Crystal, Space group, Case, Method, Remark, Result
ordered Pb2CdSe1.5S1.5, Pmmm, 1/1 superlattice, DFT-r2SCAN, -, mh* (harmonic average over directions) 0.259 mₑ
Rb2AgAuC4, P-4m2, 2/2 superlattice, DFT-PBEsol, -, mh* (harmonic average over directions) 0.778 mₑ
ZnSiSbAs, Pc, 2 + 2 superlattice, DFT-r2SCAN, doubtful, mh* (harmonic average over directions) 0.162 mₑ
ordered TlAlPSb0.5As0.5, Pmm2, 1/1 superlattice, DFT-r2SCAN, -, mh* (harmonic average over directions) 0.076 mₑ
Th2SnPbS6, P-1, 2 + 2 superlattice, DFT-r2SCAN, -, mh* (harmonic average over directions) 0.634 mₑ
HfSiC2, Pmc2_1, -, DFT-r2SCAN, -, mh* (harmonic average over directions) 0.444 mₑ
CuAgC4N6, Amm2, 2/2 superlattice, EV93, doubtful, mh* (harmonic average over directions) 5.032 mₑ
CuAgSc2S4, P222_1, 2/2 superlattice, DFT-PBEsol, doubtful, mh* (harmonic average over directions) 4.983 mₑ
MgYCuAs2, P3m1, -, MS-B86bl, doubtful: the gap is so narrow that the bands may be inverted, mh* (harmonic average over directions) 0.201 mₑ
LiCuAl2S4, I-4, -, DFT-HSE06, -, mh* (harmonic average over directions) 1.093 mₑ
BeHgSiGeAs4, I-4, 3/3 superlattice, DFT-r2SCAN, -, mh* (harmonic average over directions) 0.148 mₑ
CsKCAs2, Cm, 3/3 superlattice, DFT-HSE06, -, mh* (harmonic average over directions) 1.128 mₑ
LiCuAl2Se2S2, C2, 1/1 superlattice, DFT-r2SCAN, doubtful, mh* (harmonic average over directions) 1.334 mₑ
YScTa2Ir4Sb4, Pm, 1 + 1 superlattice, HLE17, doubtful: the result may have an error that comes from the set-up or the analysis, mh* (harmonic average over directions) 0.499 mₑ
ordered Si0.5Ge0.5O2, P2_1, 2/2 superlattice, DFT-HSE06, doubtful, mh* (harmonic average over directions) 2.346 mₑ
NaAgCdSe2, P3m1, -, DFT-r2SCAN, doubtful: the gap is so narrow that the bands may be inverted, mh* (harmonic average over directions) 0.252 mₑ
ZrSnGe2O8, Cmmm, 1/1 superlattice, DFT-r2SCAN, -, mh* (harmonic average over directions) 1.567 mₑ
NaCuClI, P3m1, -, DFT-PBEsol, doubtful, mh* (harmonic average over directions) 0.576 mₑ
ordered ZnSe0.5S0.5, P-4m2, 2/2 superlattice, r2SCAN+D3(BJ), -, mh* (harmonic average over directions) 0.365 mₑ
MgCdZnHgSe4, Pm, 2 + 2 superlattice, DFT-r2SCAN, doubtful, mh* (harmonic average over directions) 0.299 mₑ
ordered CuCNSe0.5S0.5, Pm, 1/1 superlattice, DFT-HSE06, -, mh* (harmonic average over directions) 0.606 mₑ
ZrSnSi2O8, P2/c, 2/2 superlattice, DFT-PBEsol, -, mh* (harmonic average over directions) 2.758 mₑ; 50th-percentile optical transition energy 9.271 eV
ordered Hg0.5Cd0.5Se, I-42d, -, DFT-HSE06, -, mh* (harmonic average over directions) 0.145 mₑ
ordered SrSbO2Br0.5Cl0.5, P-1, 2/2 superlattice, DFT-PBEsol, -, mh* (harmonic average over directions) 1.128 mₑ
AgScS2, I-42d, -, DFT-PBEsol, -, mh* (harmonic average over directions) 1.111 mₑ; 50th-percentile optical transition energy 4.288 eV
ordered Sn0.5Si0.5O2, I-4m2, -, DFT-PBEsol, doubtful, mh* (harmonic average over directions) 2.779 mₑ
LaYZn2As2O2, P4mm, 1/1 superlattice, DFT-r2SCAN, -, mh* (harmonic average over directions) 0.354 mₑ; 50th-percentile optical transition energy 4.394 eV
In2NbVO8, Amm2, 1/1 superlattice, LAK, -, mh* (harmonic average over directions) 1.664 mₑ
ZrS2, R-3m, -, rev-vdW-DF2, -, mh* (harmonic average over directions) 0.756 mₑ
ordered Sn0.5Ge0.5S0.25Se0.75, Pm, 2/2 superlattice, rev-vdW-DF2, -, mh* (harmonic average over directions) 0.314 mₑ
Mo3WTe2S2Se4, Pm, 2 + 2 superlattice, rev-vdW-DF2, -, mh* (harmonic average over directions) 1.751 mₑ
Mg2Cd4S4TeSe, Cm, -, DFT-r2SCAN, -, mh* (harmonic average over directions) 0.369 mₑ